Calculated properties

compound, symmetry, system, method, remark, result
WOF4* + Si* → WOF3* + SiF* on Si-terminated tetragonal WSi2(112), -, -, rev-vdW-DF2, this method missed its lab check, activation barrier with respect to the separately adsorbed reactants 0.39 eV
the reaction TiI4* + SiCl3* → TiI3* + SiCl3I* on Si-terminated C49-TiSi2(021) (axes a < c < b), -, -, rev-vdW-DF2, "this method missed its lab check; the surface itself rearranges; close to its periodic image, so may depend on the cell's size; further bonds break past the saddle", activation barrier with respect to the separately adsorbed reactants 0.94 eV
amorphous In-Ga-Zn oxide (In:Ga:Zn = 4:2:3), -, "O atom (bonded to 1 Ga and 3 Zn; 3.37 Å from the defect) at interstitial H (charge +1; as a hydroxyl; nearest metals Ga at 2.4 Å, Zn at 2.5 Å, In at 2.5 Å, Zn at 2.7 Å and In at 2.7 Å)", LAK on r2SCAN geometries, such values missed their lab check; a learned potential made the glass, ¹⁷O QCC (C_Q) -1.50 MHz
a-InGaZnO4 (cooling rate 3 K/ps), -, "Ga atom (bonded to 4 O; 3.10 Å from the defect) at an O vacancy (charge 0; the missing O was bonded to 1 In, 1 Ga and 1 Zn; nearest metals In at 1.7 Å, Zn at 2.0 Å, Ga at 2.1 Å, Zn at 2.8 Å and Ga at 3.1 Å)", r2SCAN meta-GGA, such values missed their lab check; a learned potential made the glass; it may ionize in a larger cell, ⁷¹Ga quadrupolar coupling constant C_Q 32.1 MHz; EFG asymmetry parameter η 0.72
clean Ru(10-10) surface, -, "reaction MoO2Cl2 → MoO2Cl* + Cl*, cell footprint 0.92 nm², gas pressure set to 10 Pa", transition-state theory on r2SCAN+rVV10, "this method missed its lab check on sticking probabilities; no saddle was found; r2SCAN+rVV10's magnetism here may be an artefact; the path is probably at a poor site; the product can fall back, so it assumes a further step that takes 1 s", "base-10 logarithm of the per-site net rate in s⁻¹ at 150 °C, assuming no competing reactions -3.6; base-10 logarithm of the per-site net rate in s⁻¹ at 250 °C, assuming no competing reactions -2.9; base-10 logarithm of the per-site net rate in s⁻¹ at 350 °C, assuming no competing reactions -2.4; base-10 logarithm of the per-site net rate in s⁻¹ at 450 °C, assuming no competing reactions -2.0"
two-atom system of uncharged He and Te in free space, -, "lowest-energy state found, with respect to the isolated atoms", scalar-relativistic CCSD(T), not checked against measurements, interaction energy at a separation of 0.1 Å 6964.1 eV; interaction energy at a separation of 0.125 Å 4812.2 eV; interaction energy at a separation of 0.15 Å 3514.5 eV; interaction energy at a separation of 0.2 Å 2099.3 eV; interaction energy at a separation of 0.25 Å 1355.2 eV; interaction energy at a separation of 0.3 Å 905.9 eV
perovskite BaTiO3 with 1 Ga for Ti and 1 F for O in 8 formula units, -, "lowest arrangement found, stress-free, space group Cm, pseudocubic axes a ≤ b ≤ c, single domain at 0 K and fixed strain", GGA-PBEsol, "the same calculation in r2SCAN+rVV10 missed its lab check; seems to include a switch that may be irreversible; the cell is polar, so this may be a frozen ferroelectric's response", "b-axis relative permittivity between −1 and +1 MV/cm 179; induced polarization along b at 1 MV/cm (stiffer sense) 6.60 μC/cm²; energy storage density at 1 MV/cm along b, in the stiffer direction 2.82 J/cm³; b-axis polarization induced by a 1 MV/cm field of the softer polarity 24.99 μC/cm²; energy storage density at 1 MV/cm along b, in the softer direction 3.70 J/cm³"
Mo((CH3)3CN)(N(CH3)2)2 adsorbed on Mo(111), -, -, optB88-vdW//rev-vdW-DF2, the same calculation in rev-vdW-DF2 missed its lab check, "formation energy relative to Mo(s), CH4(g), NH3(g) and H2(g) 2.34 eV"
hydroxylated wurtzite ZnO(0001) (5.6 bridging OH/nm²), -, "reaction SiMe3(NMe2) → SiMe3* + NMe2* (SiMe3(NMe2) = (dimethylamino)trimethylsilane), surface cell area 1.08 nm²", HSE06-D3(BJ)//r2SCAN+rVV10, r2SCAN+rVV10 missed its lab check on barriers; includes a rearrangement of the surface; the polar slab has an unscreened field; the saddle may be that of another motion, "E_TS − E_IS, with the adsorbed state as initial state (IS) 0.56 eV"
an O vacancy in amorphous In-Ga oxide (In:Ga = 1:2), -, 180-atom sample no. 4, HSE06 (relaxed in HSE06) + transition-state theory with r2SCAN prefactors, a learned potential made the glass; not checked against measurements; corrected for the glass's own relaxation, "log D (base 10, D in cm²/s) for the +2 charge state at 100 °C -17.9; log D (base 10, D in cm²/s) for the +2 charge state at 200 °C -14.4; log D (base 10, D in cm²/s) for the +2 charge state at 300 °C -12.2; log D (base 10, D in cm²/s) for the +2 charge state at 400 °C -10.6"
SiO2 on Si0.75Ge0.25(001) pseudomorphic to Si, -, O atom (bonded to 2 Si at 1.61 to 1.62 Å with an angle of 157°; 4.7 Å into the amorphous SiO2 from the interface) in a stack, HSE06 hybrid DFT, one small model of the interface; the alloy is an ordered stand-in, ground-state intrinsic atomic orbital charge q_IAO of O -0.92 e
cleavage of the Si–Ge bond by aqueous OH⁻ in the SiH2(OH)-Ge(GeH3)3 cluster model of SiGe, -, "with 3 extra explicit water molecules and 1 M etchant, via a direct route with no adduct, other than the lowest route identified", ωB97M-V/C-PCM//B3LYP-D4, this method missed its lab check; ωB97M-V's barriers for Ge and SiGe are far above those from measured etch rates, "ΔG‡(25 °C, largest rise from reactants or any earlier minimum) 50.4 kJ/mol"
(101) face of α-cristobalite (SiO2) bearing 4.9 single silanol groups per square nanometre, -, "ordered monolayer of the silanetriol C12H25F3O3Si (O-H* + R-Si(OH)3 → O-Si(OH)2R* + H2O, R = 12,12,12-trifluorododecyl), 4.9 molecules per square nanometre, with 2 in the computational cell", rev-vdW-DF2, the silanes aren't cross-linked, n(gauche) for the tail bonds 0 per cell; mean number of adsorbate–substrate bonds 1 per molecule; mean d(Si_mol–O_surf) 1.66 Å
interface model of orthorhombic Hf0.5Zr0.5O2(100) on a-SiO2, -, Si atom (bonded to 3 O at 1.61 to 1.65 Å and 1 Si at 2.34 Å; 3.3 Å from the defect's centre; 1.6 Å into the amorphous SiO2 from the interface) at an O vacancy (charge 0; 0.7 Å into the amorphous SiO2 from the interface) in a stack, HSE06 ΔSCF, atoms' shifts narrowly missed their lab check; one small model of the interface; the alloy is an ordered stand-in; atoms move off their sites; the frozen core made Si's shifts 12% too large in test molecules, XPS binding-energy shift of Si 2p from the same atom's defect-free value -0.66 eV
GeSi3, P-4m2, "Sr on Ge's site, an ordered alloy", r2SCAN with HSE06 band edges, such peaks were too low in GaN; this method missed its lab check on levels, vertical emission energy for radiative hole capture by the -1 state 0.48 eV
amorphous Al2O3 with 7.2 OH per nm², -, "Cl atom (bonded to Al; accepting an H bond from O; one of 3 alike) of intact adsorbed AlCl3, coverage 0.90 per nm²", r2SCAN ΔSCF on r2SCAN+rVV10 geometries, "its lab check passed, but had no case like this; one small patch, and a learned potential made the glass; the surface is metastable, as it has a lower form; a bond of the surface opens", "Cl 2p3/2 binding energy (referenced to the vacuum level of the adsorbate-free surface, calibrated to one measured line) 204.25 eV"
gas-phase ion-pair formation e⁻ + Ru(allyl)2(CO)2 → Ru(allyl)2(CO)⁻ + CO⁺ + e⁻, -, -, r2SCAN-D4//ωB97X-D3(BJ), not checked against measurements, thermochemical threshold at 0 K 14.68 eV
carbon, Fd-3m, "Cl_C center, charge state +2, 1 unpaired electron, free-carrier scattering neglected, defect concentration 1 × 10²⁰ cm⁻³", PBEsol (partly with r2SCAN force constants) + T-matrix and Boltzmann transport, "the same calculation in r2SCAN missed its lab check on dopants that give free carriers; leaves out scattering by the defect's spin or reorientation; from a small supercell, whose images affect the defect strongly; the force constants are rough", relative reduction in κ_ph (300 K) 81 %; extra thermal resistivity at room temperature 1.9 m K/kW
"AlN (wurtzite), Lu content 16.7% of cation sites", -, "(0001)-oriented film at 0% biaxial strain, single Al40Lu8N48 special quasirandom structure", DFT-LDA, the same calculation in r2SCAN+rVV10 missed its lab check, squared thickness-mode coupling factor k_t² 12.9 %
amorphous Si3N4 with 4.3 NH2 and 4.3 NH per nm², -, "dicarbonyl(cyclopentadienyl)cobalt adsorbed, 1.16 nm² cell", HSE06-D3(BJ)//r2SCAN+rVV10, not checked against measurements; one patch of a glass that a learned potential made; the slab has a lower form, molecular adsorption energy (negative if bound) -0.81 eV
indium phosphide, -, "(V_In–H_i) defect complex, charge -2, C3v symmetry, local vibrational mode: the 3rd highest of 3, mostly of atoms other than the defect's H, in a phonon gap", RPBE at r2SCAN's lattice, "its lab check passed, but had no case like this", harmonic frequency calculated in the 64-atom host supercell with one k-point 200 cm-1
(110)-oriented SrTiO3/BaZrO3 perovskite superlattice, -, "repeat unit of 2 then 2 cation layers, unstressed, symmetry P2, pseudocubic cell with b ≥ a", DFT-LDA, "the same calculation in r2SCAN+rVV10 missed its lab check; the cell is polar, so this may be a frozen ferroelectric's response; omits the quantum motion that keeps real SrTiO3 non-polar", soft-mode frequency (E ∥ a) 34 cm-1; wavenumber of the soft transverse optical phonon polarised along b 34 cm-1; wavenumber of the soft transverse optical phonon polarised along c 110 cm-1; soft-mode dielectric strength normalised to the sum over all polar phonons (E ∥ a) 0.26; soft-mode fraction of the ionic dielectric constant along b 0.33; soft-mode fraction of the ionic dielectric constant along c 0.12
the aqueous reaction NH3 + Si(OH)4 → Si(OH)3(NH2) + H2O, -, "undissociated molecules at 1 mol/L in pure water, no explicit solvent", r2SCAN-D4/SMD//B3LYP-D4, checked against only a few measurements, reaction free energy at 25 °C 47.3 kJ/mol
silicon, -, "(Sn_Si–Si_i) defect complex, overall spin moment 1 μB when the defect charge is +1, 0 μB when it is 0, metastable arrangement when it is +1", DD-r2SCAN, one charge is never the lowest (negative U); it has rearranged away from the named sites; the pair isn't bound at some charges; such values missed their lab check, "lattice relaxation energy in charge state +1, starting from the relaxed structure of charge state 0 0.61 eV; lattice relaxation energy in charge state 0, starting from the relaxed structure of charge state +1 0.12 eV"